Computed values

- AlCl* → Al* + Cl* on Mo(110): optB88-vdW//rev-vdW-DF2 (remark: the same calculation in rev-vdW-DF2 missed its lab check) activation energy from the adsorbed reactant 0.29 eV, transition-state energy relative to the gas-phase reactant -2.37 eV
- the reaction Ru(Me-amd)2(CO)* → Ru(Me-amd)(CO)* + Me-amd* on Ru(10-15), Me-amd: N,N'-dimethylacetamidinate: RPBE//rev-vdW-DF2 (remark: the barrier may be too low, as DFT didn't follow the whole path; the top lies below the separated reactants or products) activation energy from the adsorbed reactant -0.10 eV
- surface reaction N2(ad) → 2 N(ad) on Ir(111) with coadsorbed NH (3.9 nm⁻²), 1.03 nm² cell: optB88-vdW//rev-vdW-DF2 (remark: the same calculation in rev-vdW-DF2 missed its lab check on clean surfaces' barriers; the layer rearranges into a lower form than its reference; the barrier may be far too high, as the path may not begin at the reactant's lowest pose; counts from the reactant's rearranged layer; the top may be too high, as its layer is in a higher form than the reactant's; the search may have missed a lower arrangement of the layer) activation energy from the adsorbed reactant 3.01 eV, reverse reaction barrier with respect to separately adsorbed products 2.44 eV